- La2Ag3CuSn4 (#115), neutral Sn antisite on the Ag site (Sn_{Ag}) (4-fold site), supercell size: 30 atoms, reference: pure elements: PET-MAD-S 1.6 (machine-learned potential) formation energy 0.62 eV
- HfWTi2C4 (R-3m), N substituting for C (next to 3 Hf and 3 Ti), 1 in 16: r2SCAN-L (remark: doubtful: it includes the strain energy of another functional's geometry) substitution energy E_sub -1.98 eV
- Sc5PBi4 (#71): r2SCAN theoretical VBM–CBM gap 0.00 eV
- tetragonal BiOBr (P4/nmm), sheet, 3 layers: r2SCAN+rVV10 EA 4.80 eV